r2SCAN+rVV10 run on KCuS [P63/mmc, #194] finished: density = 3.54 g/cm³, energy above competing phases = 14 meV/atom, cohesive energy = 3.55 eV/atom
r²SCAN run on potassium metaphosphate [Pbcm, #57] finished: density = 2.81 g/cm³, cohesive energy = 4.98 eV/atom [measured: KPO3 (phase not stated): density 2.392 g/cm³]
r²SCAN run on LaZr2Zn9 [R-3m] finished: net magnetic moment = 0.19 μB per atom
r²SCAN run on Ti3W15In2 [P4/mmm, #123] finished: net magnetic moment = 0.00 μB per atom